DFT results

| Crystal | Symmetry | Case | Theory | Remark | Mean electron effective mass [electron masses] | measured |
|---|---|---|---|---|---|---|
| orthorhombic ScGaMgO₄ | Imma | - | LDA | - | 0.34 | - |
| trigonal CuAgCl₂ | P3m1 | - | r2SCAN | - | 0.26 | - |
| orthorhombic Ti₂SnPb₃O₉ | Cmmm | pressurized to 3 GPa | PBEsol | doubtful | 1.16 | - |
| monoclinic Ge₂SSe | P2₁/m | uniaxially strained by -1.5% along [010] | LDA | - | 0.18 | - |
| BiSbGa₂Te₆ | - | two-dimensional structure, +1.5% equibiaxial in-plane strain | LDA | - | 0.20 | - |
| rhombohedral BiSbSTe₂ | R3m | - | WC | - | 0.22 | - |
| monoclinic Sc₂GeSiO₇ | Cm | - | LDA | - | 2.18 | - |
| orthorhombic BiSeCl | Pnma | +3.38% shear, axes [010] and [001] | GLLB-SC | - | 0.39 | - |
| monoclinic CSi₂O₆ | C2 | - | PBEsol+D3(BJ) | - | 0.53 | - |
| orthorhombic PbGeS₂ | Pmc2₁ | uniaxially strained by -0.5% along [100] | rev-vdW-DF2 | - | 0.32 | - |
| orthorhombic TiHfSr₂O₆ | Amm2 | uniaxially strained by -2% along [010] | PBE | doubtful: the k-points may have missed a band edge, or a crossing of bands | 2.14 | - |
| B1 MgO | - | +1.5% [110] uniaxial strain, lateral dimensions fixed | PW91 | - | 0.34 | - |
| tetragonal GaInHgTe₄ | I-4 | (001)-plane biaxial strain: +0.75% | r2SCAN | - | 0.12 | - |
| tetragonal Lu₂MgO₄ | I4/mmm | - | LDA | - | 0.49 | - |
| Mo₂W₂S₇Se | - | two-dimensional structure, +2% equibiaxial in-plane strain | GFN1-xTB (tight binding) | - | 0.46 | - |
| monoclinic GeZr₂O₆ | C2 | - | mBJ | - | 1.85 | - |
| rhombohedral CrAgS₂ | R-3m | - | PBE | - | 0.54 | - |
| Pb2SbTaO6 | Pmm2 | at 1.5 GPa | PBEsol | - | 0.48 | - |
| rhombohedral AgPS₂ | R-3 | - | PBE | - | 1.72 | - |
| orthorhombic ZnSiN2 | Pna21 | -0.75% uniaxial strain along [100] | PBEsol | - | 0.33 | - |
| calcite-type ScBO₃ | - | (11-20)-plane biaxial strain: -2% | PBE | - | 1.45 | - |
| cubic Al₂ZnS₄ | Fd-3m | uniaxially strained by +1.6% along [110] | PBE+rVV10L | - | 0.35 | - |
| Sc4InN5 | R-3m | -0.75% biaxial strain in the (10-10) plane | PBE | doubtful: the result may have an error that comes from the set-up or the analysis | 0.38 | - |
| trigonal GeBi₄Te₇ | P-3m1 | - | LDA (VWN) | - | 0.11 | electron mass 0.27 m_e (conductivity mass, strongly degenerate n-type, reflectivity) |
| hexagonal Sr₂BaCl₆ | P-6 | - | r2SCAN | - | 0.60 | - |
| TiO2 | P3221 | +0.8% uniaxial strain along [1-100] | r2SCAN | - | 1.21 | unstrained TiO2 (anatase, I41/amd): electron mass 1 m_e (smallest effective mass, slightly oxygen-deficient) |
| orthorhombic Ge₃Si₃N₈ | Imm2 | (001)-plane biaxial strain: +3% | PBE+D3 | - | 0.39 | - |
| tetragonal SnSrLi₂S₄ | I-42m | uniaxially strained by +1.2% along [100] | PBE+D3(BJ) | doubtful | 0.77 | - |
| tetragonal Hf₂SrPbO₆ | P4/mmm | - | PBEsol | doubtful | 0.46 | - |
| Mg2ZnO3 | P-3m1 | +1% uniaxial strain along [0001] | PBE | - | 0.30 | - |
| orthorhombic MoWSSe₃ | Pmn2₁ | +1% equibiaxial strain in (010), other strain components zero | PBE+D3(BJ) | - | 0.69 | - |
| hexagonal TlScS₂ | P6₃/mmc | (10-10)-plane biaxial strain: +2.4% | PW91 | doubtful | 1.46 | - |